Computed values

With r2SCAN+rVV10, we obtain for C17H15NNiO5S [P-1] a mean atoms-in-molecules (AIM) basin volume for N of 11.3 Å³, a mean atoms-in-molecules (AIM) basin volume for H of 6.5 Å³, a mean atoms-in-molecules (AIM) basin volume for Ni of 9.0 Å³, a mean atoms-in-molecules (AIM) basin volume for C of 9.8 Å³, a mean atoms-in-molecules (AIM) basin volume for O of 15.3 Å³ and a mean atoms-in-molecules (AIM) basin volume for S of 23.4 Å³.
Calculations on CoZn [Pmma, #51] with r²SCAN yield a mean atoms-in-molecules (AIM) basin volume for Co of 12.1 Å³ and a mean atoms-in-molecules (AIM) basin volume for Zn of 11.9 Å³.
With r²SCAN, we obtain for ScNbSb [Pnma] a mean atoms-in-molecules (AIM) basin volume for Sc of 12.4 Å³, a mean atoms-in-molecules (AIM) basin volume for Nb of 20.6 Å³ and a mean atoms-in-molecules (AIM) basin volume for Sb of 30.5 Å³.
Calculations on TbFe4Al9Si6 [P4_2/nmc, #137] with r²SCAN yield a mean atoms-in-molecules (AIM) basin volume for Tb of 15.4 Å³, a mean atoms-in-molecules (AIM) basin volume for Fe of 21.1 Å³, a mean atoms-in-molecules (AIM) basin volume for Al of 7.7 Å³ and a mean atoms-in-molecules (AIM) basin volume for Si of 18.3 Å³.
With r²SCAN, we obtain for Sc2Ir4AlSi3 [P-4m2, #115] a mean atoms-in-molecules (AIM) basin volume for Sc of 11.2 Å³, a mean atoms-in-molecules (AIM) basin volume for Ir of 25.5 Å³, a mean atoms-in-molecules (AIM) basin volume for Al of 5.4 Å³ and a mean atoms-in-molecules (AIM) basin volume for Si of 10.1 Å³.
With r²SCAN, we obtain for Y6ScIn5 [Immm, #71] a mean atoms-in-molecules (AIM) basin volume for Y of 19.4 Å³, a mean atoms-in-molecules (AIM) basin volume for Sc of 20.5 Å³ and a mean atoms-in-molecules (AIM) basin volume for In of 37.3 Å³.
Calculations on C14H14AgClN4O6 [C2/c] with r2SCAN+rVV10 yield a mean atoms-in-molecules (AIM) basin volume for Ag of 19.5 Å³, a mean atoms-in-molecules (AIM) basin volume for C of 8.9 Å³, a mean atoms-in-molecules (AIM) basin volume for O of 16.6 Å³, a mean atoms-in-molecules (AIM) basin volume for N of 13.5 Å³, a mean atoms-in-molecules (AIM) basin volume for H of 5.0 Å³ and a mean atoms-in-molecules (AIM) basin volume for Cl of 5.3 Å³.
With r²SCAN, we obtain for LaY3Ni8 [R3m, #160] a mean atoms-in-molecules (AIM) basin volume for La of 19.6 Å³, a mean atoms-in-molecules (AIM) basin volume for Y of 14.5 Å³ and a mean atoms-in-molecules (AIM) basin volume for Ni of 15.2 Å³.
Calculations on Co4BP3 [Pm, #6] with r²SCAN yield a mean atoms-in-molecules (AIM) basin volume for Co of 9.4 Å³, a mean atoms-in-molecules (AIM) basin volume for B of 8.6 Å³ and a mean atoms-in-molecules (AIM) basin volume for P of 12.4 Å³.
With r²SCAN, we obtain for Pd2AgBi [P4/mmm, #123] a mean atoms-in-molecules (AIM) basin volume for Pd of 17.9 Å³, a mean atoms-in-molecules (AIM) basin volume for Ag of 17.0 Å³ and a mean atoms-in-molecules (AIM) basin volume for Bi of 20.5 Å³.
With r2SCAN+rVV10, we obtain for Ra4VN4 [P-1, #2] a mean atoms-in-molecules (AIM) basin volume for Ra of 33.8 Å³, a mean atoms-in-molecules (AIM) basin volume for V of 8.1 Å³ and a mean atoms-in-molecules (AIM) basin volume for N of 18.6 Å³.
Calculations on NbRhP2 [Pnma, #62] with r²SCAN yield a mean atoms-in-molecules (AIM) basin volume for Nb of 12.5 Å³, a mean atoms-in-molecules (AIM) basin volume for Rh of 14.9 Å³ and a mean atoms-in-molecules (AIM) basin volume for P of 15.6 Å³.